Relaxed structures from a DFT study of the reaction O-Zr(NMe2)3* + H2 → O-ZrH(NMe2)2* + HNMe2 (co-reactant's ligand exchange; following O-H* + Zr(NMe2)4 → O-Zr(NMe2)3* + HNMe2; the grafted Zr is bonded to one O and one OH of the surface) on α-cristobalite SiO2(101) with 4.9 single silanols per nm²

They can include metastable forms, forms that only their symmetry keeps from distorting, and reference structures, such as a clean host or a free molecule. Many lattices were held, and may come from another functional. Learned potentials proposed many of the starting structures, and made any amorphous part.

A slab (4 C, 28 H, 2 N, 64 O, 32 Si and 1 Zr atoms), relaxed in r2SCAN+rVV10 with the first 40 atoms held:
131
Lattice="12.8567 0 0 -2.0524 12.6918 0 0 0 25" pbc="T T F"
H 7.08 2.814 6
H 3.353 5.987 6
H -0.375 9.16 6
H 8.755 12.333 6
H 1.73 0.184 6.474
H 10.859 3.357 6.474
H 7.132 6.53 6.474
H 3.405 9.703 6.474
O 5.86 1.102 7.332
O 2.133 4.275 7.332
O 11.262 7.448 7.332
O 7.535 10.621 7.332
Si 6.589 2.542 7.355
Si 2.862 5.715 7.355
Si -0.866 8.888 7.355
Si 8.264 12.061 7.355
Si 2.254 0.294 7.843
O 9.266 0.518 7.774
Si 11.383 3.467 7.843
O 5.539 3.691 7.774
Si 7.656 6.64 7.843
O 1.812 6.864 7.774
Si 3.929 9.813 7.843
O 10.942 10.037 7.774
O 0 2.816 7.898
O 9.129 5.989 7.898
O 5.402 9.162 7.898
O 1.675 12.335 7.898
Si 5.232 0.017 8.345
O 2.383 1.84 8.29
Si 1.505 3.19 8.345
O 11.512 5.013 8.29
Si 10.634 6.363 8.345
O 7.785 8.186 8.29
Si 6.907 9.536 8.345
O 4.058 11.358 8.29
O 7.806 2.577 8.414
O 4.078 5.75 8.414
O 0.351 8.923 8.414
O 9.48 12.096 8.414
Si 1.646 8.062 8.846
Si 9.108 1.72 8.854
O 10.408 2.676 8.866
Si 5.377 4.893 8.856
O 6.681 5.848 8.866
O 2.954 9.015 8.869
Si 10.782 11.239 8.85
O -0.773 12.195 8.865
O 5.25 0.676 9.819
O 1.543 3.836 9.82
O 10.651 7.004 9.825
O 6.926 10.154 9.84
O 1.407 7.449 10.319
O 10.589 10.659 10.343
O 8.937 1.144 10.357
O 5.184 4.339 10.362
O 0.097 2.15 11.214
O 9.218 5.332 11.249
O 1.792 11.659 11.202
Si 4.584 0.404 11.261
Si 0.878 3.569 11.259
Si 10.002 6.752 11.277
O 5.519 8.476 11.286
Si 6.312 9.887 11.307
O 3.564 1.59 11.644
O -0.152 4.766 11.597
O 8.987 7.953 11.637
O 5.281 11.086 11.67
Si 1.927 7.644 11.836
Si 9.435 1.358 11.886
Si 5.664 4.516 11.9
Si -1.744 10.864 11.862
O 3.395 6.991 12.002
O 10.904 0.748 12.142
O 7.142 3.904 12.112
O -0.277 10.226 12.06
O 2.088 9.207 12.192
O -1.614 12.43 12.239
O 9.526 2.919 12.277
O 5.765 6.069 12.345
Si 1.274 10.601 12.327
O 5.777 0.429 12.365
Si 12.461 1.112 12.365
O 2.03 3.584 12.391
Si 8.682 4.294 12.379
O 11.175 6.759 12.39
Si 4.904 7.437 12.365
O 7.475 9.915 12.425
Si -0.372 5.885 12.749
Si 5.048 12.28 12.723
O 8.381 0.56 12.834
Si 3.344 2.724 12.793
O 4.633 3.707 12.844
O 0.905 6.879 12.833
Si 8.823 9.083 12.796
O 10.07 10.11 12.834
O -0.148 1.799 13.824
O 5.028 8.221 13.787
O 1.567 11.239 13.767
O 8.846 4.972 13.85
H 0.763 1.755 14.155
O 2.994 2.078 14.226
H 9.75 5.053 14.185
O -0.705 5.164 14.17
O 4.662 11.661 14.209
H -0.379 4.263 14.292
H 8.328 7.541 14.328
O 8.721 8.417 14.265
H 5.131 10.884 14.547
H 4.556 7.915 14.566
H 3.67 1.566 14.77
H 6.521 1.397 14.858
H -0.453 10.433 15.34
H 5.613 2.792 15.441
Zr 2.553 11.565 15.449
C 5.935 1.772 15.697
N 4.778 0.919 15.976
H 3.792 10.253 16.115
C -0.242 10.411 16.411
H 6.602 1.845 16.567
N 1.067 10.974 16.678
H -0.308 9.369 16.756
H 3.728 2.527 16.875
H -1.029 10.979 16.927
C 4.023 1.491 17.095
H 3.115 0.914 17.278
H 4.62 1.51 18.018
C 1.402 10.963 18.091
H 2.404 11.381 18.26
H 1.405 9.942 18.495
H 0.689 11.562 18.678

A slab (4 C, 28 H, 2 N, 64 O, 32 Si and 1 Zr atoms), relaxed in r2SCAN+rVV10 with the first 40 atoms held:
131
Lattice="12.8567 0 0 -2.0524 12.6918 0 0 0 25" pbc="T T F"
H 7.08 2.814 6
H 3.353 5.987 6
H -0.375 9.16 6
H 8.755 12.333 6
H 1.73 0.184 6.474
H 10.859 3.357 6.474
H 7.132 6.53 6.474
H 3.405 9.703 6.474
O 5.86 1.102 7.332
O 2.133 4.275 7.332
O 11.262 7.448 7.332
O 7.535 10.621 7.332
Si 6.589 2.542 7.355
Si 2.862 5.715 7.355
Si -0.866 8.888 7.355
Si 8.264 12.061 7.355
Si 2.254 0.294 7.843
O 9.266 0.518 7.774
Si 11.383 3.467 7.843
O 5.539 3.691 7.774
Si 7.656 6.64 7.843
O 1.812 6.864 7.774
Si 3.929 9.813 7.843
O 10.942 10.037 7.774
O 0 2.816 7.898
O 9.129 5.989 7.898
O 5.402 9.162 7.898
O 1.675 12.335 7.898
Si 5.232 0.017 8.345
O 2.383 1.84 8.29
Si 1.505 3.19 8.345
O 11.512 5.013 8.29
Si 10.634 6.363 8.345
O 7.785 8.186 8.29
Si 6.907 9.536 8.345
O 4.058 11.358 8.29
O 7.806 2.577 8.414
O 4.078 5.75 8.414
O 0.351 8.923 8.414
O 9.48 12.096 8.414
Si 9.106 1.72 8.852
O 10.408 2.675 8.866
Si 5.38 4.894 8.851
O 6.681 5.85 8.865
Si 1.651 8.063 8.853
O 2.953 9.02 8.866
Si 10.779 11.237 8.855
O -0.775 12.193 8.866
O 5.227 0.671 9.823
O 1.533 3.816 9.831
O 10.659 7.005 9.823
O 6.926 10.184 9.822
O 1.464 7.462 10.341
O 10.566 10.662 10.349
O 8.914 1.144 10.351
O 5.201 4.329 10.354
O 0.069 2.153 11.247
O 9.202 5.332 11.23
O 5.461 8.516 11.222
O 1.715 11.703 11.221
Si 4.551 0.426 11.269
Si 0.861 3.567 11.273
Si 9.985 6.752 11.261
Si 6.256 9.926 11.261
O -0.159 4.784 11.589
O 8.96 7.953 11.594
O 5.232 11.124 11.614
O 3.566 1.643 11.658
Si 9.397 1.353 11.883
Si 5.67 4.553 11.887
Si 1.929 7.695 11.876
Si 11.063 10.851 11.882
O 10.862 0.736 12.131
O 3.403 7.087 12.144
O -0.326 10.223 12.084
O 7.136 3.931 12.155
O 2.049 9.263 12.215
O 9.509 2.917 12.268
O 5.798 6.12 12.264
O -1.675 12.414 12.272
O 5.741 0.431 12.375
Si 12.413 1.106 12.383
O 2 3.587 12.419
Si 8.688 4.302 12.378
O 11.142 6.768 12.392
Si 4.945 7.486 12.371
O 7.415 9.944 12.389
Si 1.214 10.644 12.358
Si -0.388 5.905 12.738
Si 8.735 9.076 12.743
Si 5.012 12.272 12.728
O 8.335 0.571 12.827
Si 3.348 2.775 12.81
O 4.611 3.792 12.835
O 0.878 6.909 12.828
O 10.009 10.065 12.833
O -0.231 1.791 13.847
O 8.929 4.991 13.838
O 5.172 8.196 13.828
O 1.492 11.291 13.791
H 6.197 2.01 14.15
H 6.087 8.172 14.149
H 9.842 4.958 14.16
O -0.74 5.177 14.154
O 8.37 8.35 14.157
O 4.683 11.589 14.185
H 0.63 1.651 14.264
O 3.073 2.139 14.266
H -0.342 4.314 14.319
H 8.74 7.473 14.313
H 4.883 10.648 14.289
H 3.81 1.834 14.869
C 6.204 2.016 15.24
Zr 2.35 11.892 15.473
H 7.215 1.746 15.58
H 6.008 3.048 15.563
N 5.207 1.1 15.768
H 1.623 9.134 15.768
H 3.194 8.311 15.862
C 2.546 9.051 16.354
N 3.205 10.343 16.456
H 0.753 12.019 16.458
H 5.15 9.573 16.745
C 5.157 1.155 17.229
C 4.444 10.289 17.197
H 4.93 11.27 17.215
H 2.269 8.666 17.346
H 4.544 0.329 17.64
H 4.675 2.073 17.593
H 6.16 1.086 17.674
H 4.282 9.969 18.237

A slab (4 C, 28 H, 2 N, 64 O, 32 Si and 1 Zr atoms), relaxed in r2SCAN+rVV10 with the first 40 atoms held:
131
Lattice="12.8567 0 0 -2.0524 12.6918 0 0 0 25" pbc="T T F"
H 7.08 2.814 6
H 3.353 5.987 6
H -0.375 9.16 6
H 8.755 12.333 6
H 1.73 0.184 6.474
H 10.859 3.357 6.474
H 7.132 6.53 6.474
H 3.405 9.703 6.474
O 5.86 1.102 7.332
O 2.133 4.275 7.332
O 11.262 7.448 7.332
O 7.535 10.621 7.332
Si 6.589 2.542 7.355
Si 2.862 5.715 7.355
Si -0.866 8.888 7.355
Si 8.264 12.061 7.355
Si 2.254 0.294 7.843
O 9.266 0.518 7.774
Si 11.383 3.467 7.843
O 5.539 3.691 7.774
Si 7.656 6.64 7.843
O 1.812 6.864 7.774
Si 3.929 9.813 7.843
O 10.942 10.037 7.774
O 0 2.816 7.898
O 9.129 5.989 7.898
O 5.402 9.162 7.898
O 1.675 12.335 7.898
Si 5.232 0.017 8.345
O 2.383 1.84 8.29
Si 1.505 3.19 8.345
O 11.512 5.013 8.29
Si 10.634 6.363 8.345
O 7.785 8.186 8.29
Si 6.907 9.536 8.345
O 4.058 11.358 8.29
O 7.806 2.577 8.414
O 4.078 5.75 8.414
O 0.351 8.923 8.414
O 9.48 12.096 8.414
Si 9.107 1.72 8.855
O 10.409 2.676 8.867
Si 5.38 4.894 8.851
O 6.681 5.851 8.865
Si 1.651 8.063 8.851
O 2.952 9.022 8.866
Si 10.778 11.238 8.853
O -0.774 12.191 8.867
O 5.226 0.665 9.824
O 1.531 3.821 9.83
O 10.666 7.014 9.819
O 6.919 10.189 9.823
O 1.467 7.446 10.333
O 10.555 10.664 10.347
O 8.93 1.15 10.36
O 5.201 4.324 10.351
O 9.211 5.34 11.218
O 5.448 8.54 11.234
Si 4.553 0.445 11.274
O 0.088 2.153 11.258
Si 0.865 3.578 11.275
Si 9.99 6.76 11.255
Si 6.255 9.943 11.268
O 1.714 11.724 11.266
O 3.569 1.671 11.633
O -0.163 4.786 11.595
O 8.963 7.961 11.587
O 5.246 11.152 11.633
Si 9.413 1.37 11.893
Si 5.681 4.557 11.882
Si 1.938 7.687 11.865
Si 11.063 10.846 11.875
O 7.148 3.938 12.139
O 3.41 7.08 12.141
O -0.328 10.208 12.057
O 10.877 0.751 12.159
O 5.812 6.128 12.24
O 2.061 9.259 12.18
O 9.526 2.935 12.271
O -1.665 12.408 12.273
O 5.75 0.476 12.369
Si 12.434 1.108 12.394
O 2.007 3.614 12.418
Si 8.695 4.316 12.371
O 11.146 6.779 12.388
Si 4.951 7.486 12.369
O 7.419 9.95 12.392
Si 1.209 10.624 12.361
Si -0.386 5.916 12.737
Si 8.738 9.077 12.741
Si 5.013 12.318 12.727
O 8.35 0.592 12.842
Si 3.357 2.795 12.794
O 4.621 3.805 12.836
O 0.884 6.915 12.824
O 10.013 10.066 12.836
O 8.931 5.022 13.824
O 5.18 8.173 13.835
O 1.453 11.207 13.826
O -0.188 1.778 13.862
H 0.719 1.749 14.201
O 3.059 2.141 14.24
H 9.838 4.974 14.161
O -0.738 5.204 14.162
H 6.094 8.141 14.157
O 8.379 8.342 14.152
O 4.646 11.624 14.181
H -0.321 4.354 14.347
H 8.725 7.45 14.283
H 4.976 10.728 14.34
H 3.806 1.706 14.732
H -0.303 12.573 15.175
H 4.951 0.879 15.378
Zr 2.483 11.693 15.455
H 3.577 8.189 16.13
H 1.971 8.938 16.136
C -0.348 12.4 16.254
H -1.165 11.687 16.444
N 3.555 10.282 16.466
C 2.962 8.965 16.607
H 5.583 9.675 16.6
H 1.441 0.658 16.743
N 0.92 11.879 16.742
H 5.276 11.392 16.938
C 4.869 10.382 17.058
H 2.827 8.694 17.666
H 4.847 10.158 18.136
C 0.859 11.559 18.152
H 0.062 10.828 18.36
H 1.809 11.137 18.488
H 0.646 12.452 18.759

A slab (4 C, 28 H, 2 N, 64 O, 32 Si and 1 Zr atoms), relaxed in r2SCAN+rVV10 with the first 40 atoms held:
131
Lattice="12.8567 0 0 -2.0524 12.6918 0 0 0 25" pbc="T T F"
H 7.08 2.814 6
H 3.353 5.987 6
H -0.375 9.16 6
H 8.755 12.333 6
H 1.73 0.184 6.474
H 10.859 3.357 6.474
H 7.132 6.53 6.474
H 3.405 9.703 6.474
O 5.86 1.102 7.332
O 2.133 4.275 7.332
O 11.262 7.448 7.332
O 7.535 10.621 7.332
Si 6.589 2.542 7.355
Si 2.862 5.715 7.355
Si -0.866 8.888 7.355
Si 8.264 12.061 7.355
Si 2.254 0.294 7.843
O 9.266 0.518 7.774
Si 11.383 3.467 7.843
O 5.539 3.691 7.774
Si 7.656 6.64 7.843
O 1.812 6.864 7.774
Si 3.929 9.813 7.843
O 10.942 10.037 7.774
O 0 2.816 7.898
O 9.129 5.989 7.898
O 5.402 9.162 7.898
O 1.675 12.335 7.898
Si 5.232 0.017 8.345
O 2.383 1.84 8.29
Si 1.505 3.19 8.345
O 11.512 5.013 8.29
Si 10.634 6.363 8.345
O 7.785 8.186 8.29
Si 6.907 9.536 8.345
O 4.058 11.358 8.29
O 7.806 2.577 8.414
O 4.078 5.75 8.414
O 0.351 8.923 8.414
O 9.48 12.096 8.414
Si 5.38 4.892 8.846
Si 9.107 1.72 8.852
O 10.409 2.675 8.866
O 6.68 5.851 8.865
Si 1.652 8.063 8.854
O 2.953 9.022 8.866
Si 10.778 11.238 8.852
O -0.774 12.191 8.868
O 5.236 0.667 9.821
O 1.541 3.815 9.834
O 10.678 7.015 9.818
O 6.889 10.194 9.826
O 5.205 4.284 10.331
O 1.475 7.458 10.342
O 10.548 10.665 10.345
O 8.925 1.149 10.353
O 9.239 5.327 11.207
Si 4.586 0.421 11.276
O 0.113 2.128 11.251
Si 0.883 3.553 11.279
Si 10.013 6.749 11.256
O 5.477 8.528 11.259
Si 6.265 9.941 11.292
O 1.765 11.69 11.257
O 3.573 1.627 11.643
O -0.144 4.755 11.614
O 8.983 7.94 11.599
O 5.249 11.125 11.719
Si 5.713 4.523 11.849
Si 9.43 1.362 11.878
Si 1.963 7.672 11.874
Si 11.08 10.831 11.866
O -0.305 10.194 12.006
O 10.891 0.723 12.113
O 7.18 3.901 12.104
O 3.433 7.054 12.13
O 5.841 6.093 12.177
O 2.073 9.238 12.23
O 9.572 2.927 12.257
O -1.646 12.389 12.281
O 5.778 0.479 12.368
Si 12.439 1.081 12.377
O 2.03 3.577 12.425
Si 8.722 4.296 12.352
O 11.174 6.762 12.384
Si 4.98 7.447 12.367
O 7.464 9.95 12.377
Si 1.221 10.612 12.351
Si -0.365 5.896 12.745
Si 8.765 9.066 12.745
O 8.371 0.611 12.842
Si 3.39 2.774 12.775
O 4.661 3.772 12.819
O 0.912 6.885 12.831
O 10.053 10.041 12.839
Si 5.037 12.32 12.784
O -0.216 1.762 13.848
O 8.932 5 13.81
O 1.412 11.228 13.815
O 5.202 8.043 13.858
H 6.117 8.21 14.125
H 0.665 1.672 14.233
H 9.837 4.963 14.156
O -0.72 5.192 14.173
O 8.405 8.342 14.16
O 3.127 2.141 14.251
H -0.335 4.324 14.341
H 8.706 7.431 14.273
O 4.739 11.702 14.272
H 3.883 1.802 14.745
H 4.507 12.41 14.938
H 1.884 7.958 15.426
Zr 2.465 11.174 15.505
H 2.241 0.207 15.638
H 3.568 7.426 15.581
H 5.41 0.189 15.88
C 2.786 8.041 16.041
N 3.192 9.422 16.142
H 5.281 9.236 16.46
H -1.006 11.994 16.577
C 0.004 12.429 16.611
C 4.382 9.668 16.922
N 1.003 11.411 16.888
H 2.556 7.624 17.034
H 4.57 10.757 17.005
H 2.059 0.532 17.372
H 4.29 9.286 17.95
H -0.241 10.258 18.142
C 0.752 10.735 18.14
H 1.504 9.961 18.311
H 0.776 11.436 18.989
